Computed values

amorphous 1:4:1 indium-gallium-zinc oxide, O atom (neighbours Ga at 1.85 Å (which has 4 O), Ga at 1.87 Å (4 O), In at 2.28 Å (6 O); 2.49 Å from the defect) at an O vacancy (charge 0; the missing O was bonded to 2 Ga and 1 Zn; nearest metals Ga at 1.6 Å, Zn at 1.7 Å, Ga at 2.2 Å, Ga at 2.6 Å and In at 3.3 Å) by r2SCAN ΔSCF (remark: not checked against measurements; a learned potential made the glass) → O 1s binding energy relative to the average for oxygen in the defect-free film -0.13 eV
cubic Y2O3, O_i-Zr_Y complex, charge +1, on the Y site with 6 O at 2.25 to 2.33 Å, atom: O with 1 O at 1.48 Å, 1 Zr at 2.14 Å and 2 Y at 2.28 to 2.45 Å, part of the defect by PBEsol ΔSCF on r2SCAN geometries (remark: such values missed their lab check) → O 1s core-level shift relative to the perfect crystal 3.09 eV